| Formula | Case | Functional | Remark | Core-level C 1s binding-energy shift (relative to C bonded to 3 H and Si in gaseous SiMe3(NC4H8)) [eV] |
|---|---|---|---|---|
| hydroxylated (001) face of anatase-phase TiO<sub>2</sub> bearing 4.7 terminal OH groups per square nanometer | C atom (in C7H18NSi, which has no bond to the surface; bonded to 3 H and Si; C-Si 1.86 Å) of reacted trimethyl(pyrrolidino)silane (turned into C7H18NSi (with H from the slab, with no bond to the surface)), coverage 0.78 × 10¹⁴ cm⁻² | PBEsol ΔSCF on r2SCAN+rVV10 geometries | not checked against measurements; the real surface's full reconstruction is left out; other products may be lower | 1.39 |